Simulation summary

Q: What does rev-vdW-DF2//r²SCAN+rVV10 give for the reaction Sr* + NH3(g) → Sr(NH3)* at a top Sr atom (originally bonded to 7 F) on SrF2(111) (1.29 nm² cell) (remark: not checked against measurements)?
A: The ΔE of ligand uptake is -0.51 eV.

Q: What does ωB97X-D3(BJ) give for the gas-phase ligand exchange ScCl3 + BBr3 → ScBrCl2 + BBr2Cl?
A: The ΔS_rxn at 298 K and 1 bar is 16.6 J/(mol K) and the ΣZPE(products) − ΣZPE(reactants) is 0.7 kJ mol⁻¹.

Task: estimate the HSE06 on r²SCAN geometries result for Mo substituting for Si at the 90° Si-core basal Shockley partial in SiC (carborundum) (space group P6_3mc) (4H polytype, Burgers vector 1/3⟨1-100⟩, line along ⟨11-20⟩, glide plane (0001), core structure: glide set, with the single-period reconstruction, one defect per 12.3 Å of line) (remark: the same calculation in r2SCAN missed its lab check in Si).
Answer: binding energy to the dislocation in charge state 0 (positive = attractive) 1.06 eV and binding energy to the dislocation in charge state +1 (positive = attractive) 1.24 eV

Q: What does r²SCAN give for InGaZnO4 (R3m) with Ge on 4% of the In sites (4.9×10²⁰ cm⁻³) (crystal with Ga and Zn in separate layers, periodic array of neutral dopants, at the undoped r2SCAN lattice, no spin-orbit coupling) (remark: the same calculation in HSE06 missed its lab check)?
A: The optical band gap widening of the undoped host with the same number of electrons in the rigid-band model is 0.794 eV, the Drude effective mass of the dopant-free host with as many conduction electrons, modelled with rigid bands is 0.354 mₑ and the unscreened plasma energy of the undoped host in the rigid-band approximation at the same electron concentration is 1.38 eV.

Q: What does r²SCAN give for the Ag-vacancy pair (Ag_Zn–V_Zn) in zincite (zinc monoxide) (net magnetization 1 μB (q = -2), 0 μB (q = -3)) (remark: the pair isn't bound at some charges; one charge would lose its carrier to a band; such barriers missed their lab check, and real ones can be far lower)?
A: The classical electron capture barrier at charge -2 from the configuration coordinate diagram is 0.42 eV, the Marcus electron-capture barrier, q = -2 is 0.40 eV and the Marcus barrier height for hole trapping at the defect with charge -3 is 0.28 eV.

Q: What does r²SCAN give for an O atom (bonded to 1 In, 1 Ga and 1 Zn; 3.75 Å from the defect) at an O vacancy (charge 0; the missing O was bonded to 1 Ga and 2 Zn; nearest metals Zn at 1.5 Å, Ga at 1.7 Å, Zn at 1.9 Å, Ga at 3.2 Å and In at 3.6 Å) in amorphous In-Ga-Zn oxide (In:Ga:Zn = 1:4:1) (remark: such values missed their lab check; a learned potential made the glass; includes a lasting rearrangement of the glass)?
A: The ¹⁷O quadrupolar coupling constant C_Q is 5.27 MHz and the EFG asymmetry parameter η is 0.52.

Task: estimate the r²SCAN result for an O atom (neighbours In at 2.14 Å (which has 6 O), In at 2.16 Å (6 O), In at 2.17 Å (5 O), In at 2.21 Å (5 O); 3.04 Å from the defect) at an O vacancy (charge 0; the missing O was bonded to 3 In; nearest metals In at 2.3 Å, In at 2.3 Å, In at 2.4 Å, In at 2.8 Å and In at 3.2 Å) in amorphous indium zinc oxide with an atomic In:Zn ratio of 5:1 (remark: such values missed their lab check; a learned potential made the glass).
Answer: ¹⁷O quadrupolar coupling constant C_Q 1.15 MHz and EFG asymmetry parameter η 0.71

Q: What does RPBE give for B substituting for Si at the Σ3 (111)[1-10] symmetric tilt boundary in fluorite NiSi2 (solute coverage of one atom per 0.88 nm²) (remark: not checked against measurements)?
A: The ΔW_sep per solute atom (Rice-Wang), as-cleaved solute site, negative for embrittlement is 0.01 eV.

Task: estimate the DD-r²SCAN result for a Mo substitutional on Al in 2H-aluminium nitride (net magnetization 0 μB (q = +3), 1 μB (q = +2)) (remark: such values missed their lab check).
Answer: vertical emission energy for radiative capture of an electron by the defect in charge state +3 4.48 eV, vertical photoionisation energy for electron release from charge state +2 6.11 eV, vertical emission energy for radiative hole capture at charge state +2 0.53 eV and vertical photoionisation energy for hole release from charge state +3 2.17 eV

Task: estimate the r²SCAN+rVV10 result for the band of the Si-H stretch of SiH2 bonded to two Ge (4 modes per cell) at the reacting site before the step H* + H* → H2(g) (with both atoms from the first of two neighbouring top atoms that aren't dimerised (SiH-H and SiH-H); each site atom also has an outer H) on H-covered Ge(001)-2×1, with its top layer of Si (2.6 nm² supercell) (remark: not checked against measurements).
Answer: IR band intensity per simulation cell (electric field along the surface normal) 33 km/mol

Task: estimate the HSE result for an As substitutional on La in C-type lanthanum sesquioxide (Wyckoff 8a site, 6-fold coordinated by O, mean neighbour distance 2.45 Å).
Answer: nearest-neighbor As-O distance (charge state +2) 1.69 Å, off-center displacement of As (charge state +2) 0.69 Å, nearest-neighbor As-O distance (charge state 0) 1.81 Å and off-center displacement of As (charge state 0) 0.60 Å

Task: estimate the r²SCAN result for an O atom (bonded to 1 Ga and 3 Zn; to 2 Ga and 3 Zn without the defect; 2.43 Å from the defect) at an O vacancy holding two H (charge 0; as two H on metals; the missing O was bonded to 2 Ga and 2 Zn; nearest metals Zn at 1.7 Å, Ga at 2.0 Å, Ga at 2.2 Å, Zn at 2.4 Å and Zn at 3.5 Å) in amorphous gallium zinc oxide with an atomic Ga:Zn ratio of 2:1 (remark: such values missed their lab check; a learned potential made the glass).
Answer: ¹⁷O quadrupolar coupling constant C_Q -2.47 MHz and EFG asymmetry parameter η 0.60

Task: estimate the r²SCAN+rVV10 result for Si dangling bond with mixed Ge/O/Si backbonding near the interface of a HfO2/SiO2 stack on Si0.5Ge0.5(001) pseudomorphic to Si (0.4 Å into the Si0.5Ge0.5 from interface 4, the lower (001) face of Si0.5Ge0.5 against SiO2, total charge 0, reaction: among the atoms of Si• + HF, a step that breaks Hf-F and forms Si-F) (remark: one path at one site in one model; the reactants have a lower arrangement; the products have a lower arrangement; not checked against measurements).
Answer: energy of reaction (final minus initial state) 0.84 eV

Q: What does HSE06 (partly with r²SCAN force constants) + T-matrix give for interstitial Cr in diamond cubic elemental silicon (defect charge +1, spin magnetic moment 5 μB) (remark: not checked against measurements; leaves out scattering by the defect's spin or reorientation)?
A: The lowest resonant phonon-scattering frequency, sharp or broad, from the scattering phase shifts is 6.8 THz.

Task: estimate the LDA on rescaled PBEsol geometries result for the open ledge along [11-2] on the (111) surface terminated by the N layer of TiN (titanium(III) nitride) (space group Fm-3m) (vicinal (243), 8.9 Å terraces, step height one layer, no reconstruction, lowest-energy PBEsol edge termination at mid-range μ, minimum edge CN = 3 on N, N deficit of 1 per period vs. bulk plus terraces) (remark: the same calculation in r2SCAN+rVV10 missed its lab check; the unreconstructed terrace may be unstable against steps).
Answer: step-edge formation energy per repeat (Δμ at the centre of the window between the elemental limits) -1804 meV, step energy per unit length at chemical potentials midway between the pure-element limits -352.3 meV/Å, step formation energy per period in the Ti-rich limit (μ_Ti of pure Ti) -3982 meV and step formation energy per period in the N-rich limit (μ_N of pure N) 374 meV

Q: What does PBEsol on HSE06 geometries give for Al on Hf's site next to N on O's site in HfO2 (space group Pca21) (charge -1, spin 1/2, on the O site with 3 Hf at a mean 2.10 Å, about C1 symmetry, nucleus: Al with 5 O at 1.92 to 2.09 Å and 1 N at 1.97 Å, part of the defect, 1.97 Å from the atom with the most spin) (remark: the electron may be partly the host's own; the isotropic part lacks core polarization)?
A: The ²⁷Al Fermi contact coupling A_iso is -35.5 MHz and the b(²⁷Al) = (A∥ − A_iso)/2 is 0.89 MHz.